{"compound": "ordered WGe0.2Si1.8", "space_group": "I4mm, No. 107", "system": "Ti substituting for W (TiW) (site 3 of 5), x_Ti = 20%", "method": "LDA", "mean density of states in a window of roughly ±0.4 eV centred on EF [states/eV per atom]": 0.221}
{"compound": "alpha-silver aluminate", "system": "W substituting for Al (WAl), 1/7 substitution", "method": "r2SCAN", "a-axis length [Å]": 2.882, "c-axis length [Å]": 19.59, "average bond length at the dopant site (6 nearest neighbors) [Å]": 1.954, "ΔV/V (per-atom volumes) [%]": 6.799}
{"compound": "CaCuBi", "space_group": "Pnma", "method": "MS1", "calculated band gap [eV]": 0.00}
{"compound": "Al3 Ge1 W2", "space_group": "Amm2, No. 38", "method": "HSE06", "remark": "doubtful: it includes the strain energy of another functional's geometry", "ΔEf [eV per atom]": 0.03}
{"compound": "As2 Ba1 Ir2(100) surface", "space_group": "I4/mmm, No. 139", "system": "6.1 Å thick film", "method": "PBEsol", "remark": "doubtful", "E_vac − EF [eV]": 3.96}
{"compound": "Ga1 Ge1 Mn1", "space_group": "P4/nmm, No. 129", "system": "Pb substituting for Ga (PbGa), 1/8 substitution", "method": "PBEsol", "ΔE_sub [eV]": 1.73}
{"compound": "Ca1 O8 V4", "space_group": "P1, No. 1", "system": "neutral vanadium vacancy (Vac_V) (site 2 of 4), 26-atom host supercell, chemical potentials taken from the elemental phases", "method": "r2SCAN", "remark": "doubtful: the cells may differ in a second way, such as a distortion that only some of them made, so their differences needn't come from the stated change", "ΔEf [eV]": 3.70}
{"compound": "manganese telluride", "space_group": "I-4m2, No. 119", "system": "Se substituting for Te (SeTe), 1/16 substitution", "method": "HSE06", "ΔE_sub [eV]": -0.58}